Relaxed structures from a DFT study of interstitial Zn at the As core of the 90° Shockley partial in AlAs (F-43m)

They can include metastable forms and reference structures, such as a clean host or a free molecule. Learned potentials proposed many of the starting structures, and made any amorphous part.

The defect in the dipole's cell (Al288As288Zn, charge -2), relaxed in r2SCAN:
577
Lattice="19.6482 -19.728 0.0167 22.0094 19.728 -0.0284 0 0 16.0645" pbc="T T T"
As 20.425 -16.862 0.021
Al 22.722 -16.02 0.021
As 15.667 -13.564 0.011
As 22.62 -13.559 0.011
Al 17.994 -12.744 0.01
As 10.976 -10.282 0.011
As 17.976 -10.281 0.008
Al 20.301 -9.456 0.005
As 20.351 -6.996 0.006
Al 15.72 -6.169 0.001
Al 22.674 -6.157 0
Al 29.545 -6.194 0.001
Al 8.621 -6.123 0.014
As 8.54 -3.667 0.02
As 22.809 -3.7 0.002
As 29.596 -3.75 -0.004
Al 31.911 -3.044 0.048
Al 3.861 -2.866 0.011
Al 18.215 -2.888 0.003
As 18.561 -0.443 -0.005
As 38.337 -0.44 0.027
Al 1.213 0.42 0.021
Al 7.955 0.411 0.035
As 21.158 2.863 -0.008
As 35.462 2.853 0.01
Al 37.787 3.704 -0.013
Al 16.666 3.754 -0.006
As 16.737 6.196 -0.011
As 23.609 6.165 -0.011
Al 19.037 6.991 -0.009
Al 25.934 6.996 -0.015
As 19.07 9.438 -0.012
As 25.99 9.458 -0.013
Al 21.371 10.266 -0.014
Al 28.315 10.29 -0.018
As 21.355 12.72 -0.02
As 28.31 12.752 -0.017
Al 23.657 13.556 -0.017
As 23.57 16.012 -0.023
Al 18.941 16.82 -0.008
As 3.53 -0.415 0.076
As 32.425 -0.635 0.31
Al 13.964 0.617 0.258
Al 11.647 0.615 1.37
As 34.617 -0.627 1.646
As 12.268 -3.59 1.861
As 10.948 2.941 1.922
As 16.951 -16.882 2.023
Al 19.268 -16.033 2.032
As 19.15 -13.578 2.022
As 26.051 -13.513 1.993
Al 14.435 -12.801 2.014
Al 21.465 -12.744 2.02
As 14.462 -10.313 2.017
As 21.445 -10.285 2.014
As 28.329 -10.253 1.994
Al 16.799 -9.48 2.019
Al 30.643 -9.485 2.003
Al 9.816 -9.407 2.018
Al 23.755 -9.439 2.012
As 30.641 -7.051 2.01
As 16.856 -7.007 2.024
As 23.802 -6.984 2.01
As 9.847 -6.914 2.018
Al 32.96 -6.339 2.028
Al 19.196 -6.18 2.016
Al 26.115 -6.152 2.003
Al 12.198 -6.077 1.954
As 5.066 -3.671 2.029
As 19.333 -3.717 2.022
As 26.226 -3.697 2.003
Al 35.172 -3.033 1.952
Al 21.676 -2.873 2.008
Al 28.543 -2.877 2.005
Al 14.707 -2.833 1.989
As 21.973 -0.42 2.011
As 28.756 -0.418 1.962
Al 17.53 0.393 2.033
Al 24.315 0.425 1.976
Al 31.052 0.413 2.028
Al 39.486 0.417 1.985
As 31.668 2.822 2.005
As 4.214 2.869 2.011
As 17.743 2.855 2
As 24.633 2.878 1.987
Al 34.099 3.574 1.959
Al 20.044 3.692 2.007
Al 26.99 3.694 1.961
Al 6.475 3.766 1.968
Al 13.215 3.802 1.967
As 34.103 6.071 1.992
As 13.279 6.241 1.994
As 20.161 6.152 2.001
As 27.099 6.165 1.983
Al 8.7 7.034 1.957
Al 15.591 6.989 1.996
Al 22.47 6.988 1.999
Al 29.441 6.977 1.966
As 15.61 9.432 1.992
As 22.522 9.448 1.997
As 29.498 9.46 1.981
Al 17.913 10.239 1.993
Al 24.836 10.286 1.996
As 17.9 12.686 1.984
As 24.83 12.747 1.995
Al 20.193 13.52 1.987
Al 27.146 13.594 1.996
As 20.114 15.97 1.977
Al 22.389 16.826 1.982
As 22.13 19.283 1.969
As 32.944 -3.929 2.051
Al 7.385 -2.789 2.062
As 15.258 -0.435 2.064
Al 4.693 0.428 2.069
As 7.068 -0.337 2.181
As 11.79 -0.394 3.677
Al 11.212 -2.768 3.929
As 20.416 -16.888 4.036
Al 22.721 -16.032 4.041
As 15.584 -13.678 4.031
As 22.611 -13.573 4.028
Al 17.936 -12.821 4.028
Al 24.913 -12.726 4.018
As 10.97 -10.284 4.024
As 17.945 -10.345 4.024
As 24.892 -10.269 4.017
Al 20.273 -9.492 4.021
Al 13.3 -9.437 4.017
Al 27.199 -9.439 4.006
As 20.338 -7.026 4.019
As 27.226 -6.989 4.013
As 13.338 -6.941 3.995
Al 15.697 -6.15 4.03
Al 22.658 -6.171 4.015
Al 29.538 -6.195 4.017
Al 8.692 -6.013 4.029
As 36.358 -3.776 3.968
As 15.803 -3.68 4.04
As 22.794 -3.712 4.015
As 29.596 -3.743 4.025
As 8.733 -3.498 4.04
Al 31.898 -2.971 4.033
Al 3.832 -2.879 4.029
Al 18.185 -2.875 4.027
Al 25.117 -2.864 4.009
As 38.551 -0.521 3.976
As 3.5 -0.426 4.027
As 25.382 -0.41 4.003
Al 34.224 0.264 3.955
Al 1.176 0.392 4.02
Al 14.084 0.386 4.038
Al 20.876 0.407 4.042
Al 27.699 0.439 3.988
As 35.186 2.682 4.032
As 14.303 2.862 3.96
As 21.174 2.861 4.012
As 28.101 2.883 3.997
As 7.551 3.022 4.001
Al 37.694 3.572 3.979
Al 16.604 3.676 3.998
Al 23.5 3.705 4.002
Al 30.466 3.699 3.993
Al 9.85 3.8 3.952
As 16.71 6.134 3.998
As 9.846 6.247 3.957
As 23.625 6.169 4.003
As 30.576 6.165 3.996
Al 12.145 7.035 3.998
Al 19.013 6.964 4.007
Al 25.952 7.004 3.996
Al 32.928 6.953 3.996
As 19.054 9.42 4.003
As 12.149 9.472 4
As 26.014 9.474 3.999
Al 14.47 10.217 4.009
Al 21.359 10.253 4.004
Al 28.343 10.323 3.992
As 14.473 12.649 4.016
As 21.34 12.708 4.003
As 28.369 12.807 3.996
Al 16.753 13.5 3.986
Al 23.643 13.542 4.001
As 23.548 15.996 3.997
Al 18.986 16.773 3.999
As 31.948 -0.506 4.051
As 18.543 -0.429 4.088
Al 8.069 0.628 4.273
Zn 36.912 0.869 4.979
Al 10.38 0.616 5.386
As 10.968 2.954 5.938
Al 19.2 -16.124 6.032
As 19.097 -13.652 6.039
As 26.053 -13.51 6.037
Al 14.412 -12.832 6.048
Al 21.426 -12.786 6.034
As 14.454 -10.338 6.019
As 21.421 -10.318 6.029
As 28.344 -10.244 6.009
Al 16.789 -9.502 6.03
Al 23.735 -9.456 6.019
Al 30.655 -9.452 6.021
Al 9.814 -9.408 6.032
As 16.858 -7.029 6.022
As 23.786 -6.997 6.024
As 30.672 -7.007 6.021
As 9.844 -6.916 6.034
Al 19.194 -6.194 6.026
Al 26.101 -6.159 6.02
Al 32.984 -6.236 6.024
Al 12.193 -6.078 6.02
As 33.031 -3.791 6.02
As 5.041 -3.707 6.027
As 19.336 -3.733 6.023
As 26.207 -3.702 6.025
As 12.257 -3.588 6.022
Al 35.323 -2.973 6.021
Al 21.676 -2.884 6.026
Al 28.516 -2.871 6.027
Al 7.347 -2.811 6.031
As 35.305 -0.537 6.01
As 21.997 -0.434 6.035
As 28.709 -0.41 6.034
Al 24.31 0.429 6.027
Al 31.006 0.429 6.044
As 38.822 2.689 6.025
As 31.579 2.849 6.02
As 4.207 2.872 6.033
As 17.72 2.852 6.015
As 24.623 2.882 6.021
Al 13.254 3.738 5.977
Al 20.036 3.68 6.016
Al 26.965 3.716 6.019
Al 6.477 3.767 6.033
As 20.157 6.143 6.013
As 34.07 6.08 6.012
As 13.277 6.191 5.992
As 27.091 6.181 6.015
Al 8.707 7.035 5.975
Al 15.588 6.963 6.006
Al 22.47 6.977 6.013
Al 29.426 7.008 6.013
As 15.618 9.403 6.005
As 22.519 9.437 6.011
As 29.49 9.482 6.01
Al 17.91 10.246 6.008
Al 24.834 10.269 6.01
As 17.893 12.698 6.007
As 24.819 12.728 6.008
Al 20.191 13.523 6.018
Al 27.135 13.566 6.002
As 20.105 15.967 6.031
Al 22.391 16.808 6.019
Al 14.667 -2.809 6.065
As 6.784 -0.411 6.1
Al 4.515 0.412 6.073
Al 17.358 0.404 6.082
Al 33.988 3.591 6.052
As 22.187 19.269 6.053
As 14.973 -0.358 6.191
Al 39.47 0.182 6.159
As 10.24 -0.406 7.676
Al 10.853 -2.789 7.935
As 20.4 -16.892 8.047
Al 22.701 -16.033 8.044
As 15.579 -13.713 8.046
As 22.609 -13.572 8.038
Al 17.916 -12.83 8.047
Al 24.901 -12.694 8.027
As 10.967 -10.277 8.046
As 17.94 -10.348 8.038
As 24.889 -10.245 8.027
Al 13.308 -9.461 8.027
Al 20.269 -9.493 8.037
Al 27.201 -9.43 8.014
As 13.367 -6.982 8.005
As 20.332 -7.025 8.038
As 27.236 -6.979 8.022
Al 15.717 -6.174 8.03
Al 22.655 -6.175 8.036
Al 29.548 -6.179 8.024
Al 8.619 -6.127 8.046
As 15.854 -3.714 8.028
As 22.788 -3.714 8.041
As 29.623 -3.725 8.018
Al 18.215 -2.89 8.037
Al 25.112 -2.865 8.04
Al 31.928 -2.935 8.011
As 32.108 -0.472 7.971
As 18.569 -0.445 8.032
Al 20.889 0.406 8.037
As 7.616 2.884 8.011
As 21.165 2.861 8.03
As 28.097 2.885 8.042
As 14.385 3.017 8.012
Al 37.616 3.5 8.048
Al 23.492 3.7 8.038
Al 30.462 3.702 8.048
Al 9.868 3.783 7.952
Al 16.67 3.752 8.025
As 9.84 6.229 7.978
As 16.741 6.193 8.023
As 23.614 6.161 8.028
As 30.574 6.169 8.032
Al 12.146 7.008 7.999
Al 19.038 6.995 8.02
Al 25.941 6.989 8.035
Al 32.926 6.959 8.033
As 19.068 9.444 8.017
As 12.147 9.45 8.004
As 25.992 9.452 8.026
Al 14.466 10.205 8.004
Al 21.373 10.263 8.022
Al 28.316 10.283 8.029
As 14.47 12.637 7.995
As 21.353 12.714 8.025
As 28.308 12.747 8.021
Al 16.748 13.494 8.026
Al 23.657 13.546 8.023
As 23.569 15.998 8.029
As 36.378 -3.792 8.063
As 8.538 -3.67 8.052
Al 3.859 -2.875 8.052
As 38.145 -0.493 8.077
As 3.534 -0.424 8.132
As 25.375 -0.409 8.056
Al 1.211 0.391 8.114
Al 7.952 0.408 8.069
Al 27.691 0.44 8.07
Al 34.426 0.352 8.105
As 35.172 2.736 8.051
Al 18.988 16.865 8.051
Al 13.965 0.616 8.287
Al 11.647 0.614 9.398
As 12.268 -3.59 9.89
As 16.931 -16.924 10.044
Al 19.234 -16.052 10.046
As 19.141 -13.59 10.046
As 26.051 -13.512 10.018
Al 21.456 -12.751 10.044
As 14.462 -10.314 10.04
As 21.443 -10.29 10.042
As 28.33 -10.252 10.019
Al 16.798 -9.48 10.045
Al 30.643 -9.482 10.027
Al 23.754 -9.44 10.04
As 23.804 -6.985 10.04
As 30.644 -7.048 10.028
Al 32.963 -6.335 10.013
Al 19.196 -6.18 10.048
Al 12.198 -6.076 9.982
Al 26.118 -6.15 10.034
As 32.958 -3.925 9.986
As 26.235 -3.694 10.039
Al 28.554 -2.871 10.033
Al 14.707 -2.832 10.018
Al 39.387 0.335 9.955
Al 31.104 0.408 9.969
As 31.656 2.83 10.037
As 4.211 2.869 10.033
As 10.948 2.939 9.953
As 17.743 2.856 10.034
Al 20.044 3.693 10.041
Al 6.473 3.767 9.993
Al 13.215 3.801 9.997
As 34.095 6.1 10.046
As 13.278 6.239 10.024
As 20.16 6.153 10.03
As 27.099 6.166 10.049
Al 8.7 7.035 9.984
Al 15.591 6.988 10.028
Al 22.47 6.988 10.036
As 15.61 9.43 10.025
As 22.522 9.447 10.033
As 29.498 9.461 10.041
Al 17.912 10.238 10.028
Al 24.836 10.284 10.035
As 17.898 12.682 10.03
As 24.831 12.745 10.035
Al 20.189 13.523 10.034
Al 27.147 13.592 10.034
As 20.11 15.966 10.043
Al 22.381 16.827 10.033
As 22.077 19.277 10.049
Al 14.438 -12.804 10.051
Al 9.815 -9.405 10.061
As 16.856 -7.006 10.051
As 9.846 -6.913 10.051
As 5.068 -3.673 10.068
As 19.333 -3.717 10.057
Al 35.196 -3.045 10.075
Al 21.675 -2.873 10.054
Al 7.386 -2.79 10.096
As 15.257 -0.434 10.094
As 21.971 -0.42 10.071
As 28.797 -0.415 10.069
Al 4.699 0.429 10.113
Al 17.529 0.394 10.065
Al 24.314 0.426 10.085
As 24.632 2.879 10.053
Al 34.072 3.609 10.063
Al 26.988 3.697 10.079
Al 29.442 6.978 10.066
As 7.073 -0.338 10.219
As 34.677 -0.637 10.397
As 32.461 -0.631 11.707
As 11.79 -0.394 11.706
Al 24.92 -12.719 12.043
As 24.899 -10.262 12.044
Al 13.307 -9.424 12.042
Al 27.205 -9.436 12.034
As 20.356 -7 12.05
As 27.236 -6.988 12.04
As 13.34 -6.931 12.023
Al 22.677 -6.155 12.049
Al 29.548 -6.192 12.038
As 29.606 -3.745 12.043
Al 31.924 -3.035 11.985
Al 11.214 -2.769 11.96
As 38.353 -0.441 12.025
As 14.3 2.863 11.992
As 35.447 2.853 12.016
As 7.548 3.024 12.029
Al 16.6 3.678 12.031
Al 37.779 3.685 12.014
Al 9.848 3.801 11.981
As 16.706 6.137 12.033
As 9.844 6.248 11.986
As 23.62 6.173 12.043
Al 12.143 7.036 12.027
Al 19.011 6.96 12.037
Al 25.946 7.012 12.046
As 19.055 9.414 12.034
As 12.145 9.473 12.028
As 26.014 9.48 12.039
Al 14.463 10.229 12.034
Al 21.357 10.254 12.04
Al 28.343 10.328 12.04
As 14.458 12.664 12.031
As 21.342 12.708 12.042
As 28.372 12.811 12.034
Al 16.752 13.48 12.041
Al 23.642 13.55 12.038
As 23.549 16.005 12.042
Al 18.947 16.823 12.03
As 20.424 -16.862 12.055
Al 22.725 -16.021 12.059
As 15.667 -13.579 12.053
As 22.62 -13.561 12.051
Al 17.989 -12.752 12.055
As 10.976 -10.275 12.065
As 17.978 -10.29 12.051
Al 20.301 -9.46 12.051
Al 15.7 -6.143 12.057
Al 8.695 -6.012 12.063
As 36.348 -3.806 12.075
As 15.802 -3.675 12.07
As 22.818 -3.699 12.051
As 8.737 -3.498 12.072
Al 3.832 -2.871 12.065
Al 18.184 -2.871 12.06
Al 25.145 -2.851 12.058
As 3.491 -0.419 12.064
As 18.533 -0.425 12.125
As 25.473 -0.406 12.071
Al 1.166 0.414 12.058
Al 14.082 0.386 12.069
Al 20.863 0.411 12.087
Al 36.057 0.436 12.078
As 28.165 2.845 12.078
As 21.167 2.865 12.051
Al 30.564 3.599 12.093
Al 23.492 3.71 12.055
As 30.616 6.099 12.07
Al 32.948 6.963 12.055
Al 27.856 0.372 12.18
Al 8.078 0.633 12.303
Al 10.386 0.62 13.418
As 14.482 -10.275 14.048
As 28.34 -10.247 14.041
Al 26.125 -6.147 14.05
Al 35.211 -2.917 14.05
Al 32.685 0.341 14.041
As 31.916 2.742 14.049
As 17.711 2.853 14.048
As 10.966 2.959 13.97
Al 13.253 3.742 14.009
Al 20.025 3.683 14.049
Al 34.245 3.651 14.043
As 20.15 6.144 14.046
As 34.168 6.131 14.046
As 13.274 6.195 14.024
As 27.099 6.177 14.049
Al 8.706 7.034 14.006
Al 15.582 6.973 14.039
Al 22.461 6.981 14.046
Al 29.443 6.986 14.045
As 15.609 9.417 14.037
As 22.517 9.439 14.044
As 29.498 9.467 14.044
Al 17.913 10.227 14.042
Al 24.83 10.277 14.043
As 17.903 12.672 14.041
As 24.822 12.735 14.04
Al 20.185 13.538 14.044
Al 27.136 13.575 14.034
As 20.094 15.998 14.047
Al 22.377 16.845 14.045
As 16.951 -16.866 14.069
Al 19.269 -16.033 14.068
As 19.159 -13.57 14.066
As 26.053 -13.507 14.067
Al 14.486 -12.75 14.058
Al 21.472 -12.74 14.063
As 21.451 -10.279 14.06
Al 16.819 -9.459 14.058
Al 30.65 -9.458 14.052
Al 9.817 -9.404 14.068
Al 23.76 -9.434 14.051
As 16.872 -6.996 14.053
As 23.81 -6.979 14.055
As 30.66 -7.017 14.053
As 9.846 -6.913 14.069
Al 32.97 -6.253 14.053
Al 19.209 -6.174 14.057
Al 12.196 -6.077 14.053
As 32.964 -3.813 14.052
As 5.047 -3.7 14.057
As 19.346 -3.717 14.054
As 26.257 -3.698 14.054
As 12.258 -3.588 14.054
Al 21.688 -2.874 14.056
Al 7.353 -2.807 14.062
Al 14.666 -2.808 14.098
Al 28.562 -2.805 14.051
As 29.178 -0.452 14.057
As 6.793 -0.406 14.128
As 22.007 -0.426 14.064
As 35.051 -0.442 14.058
Al 4.527 0.423 14.094
Al 17.346 0.406 14.115
Al 24.33 0.423 14.053
Al 39.403 0.409 14.055
As 4.205 2.881 14.06
As 24.64 2.881 14.054
Al 26.995 3.709 14.052
Al 6.476 3.771 14.063
As 22.097 19.307 14.056
As 14.965 -0.358 14.224
As 10.243 -0.404 15.708
Al 27.832 0.372 15.916
As 13.369 -6.976 16.042
As 36.342 -3.803 16.032
Al 25.137 -2.853 16.048
Al 10.855 -2.788 15.969
As 25.455 -0.407 16.04
Al 36.036 0.435 16.045
As 28.169 2.844 16.027
As 7.613 2.887 16.045
As 14.382 3.018 16.044
Al 30.572 3.598 16.007
Al 9.867 3.786 15.986
As 30.616 6.098 16.026
As 9.838 6.231 16.012
Al 12.145 7.011 16.034
Al 32.951 6.951 16.041
As 12.144 9.454 16.039
Al 14.461 10.219 16.043
As 14.455 12.658 16.043
Al 16.748 13.479 16.038
Al 24.91 -12.689 16.064
As 24.893 -10.241 16.063
Al 13.314 -9.453 16.062
Al 27.204 -9.433 16.051
As 27.234 -6.986 16.06
As 15.854 -3.71 16.062
Al 20.879 0.409 16.055
Al 23.485 3.704 16.051
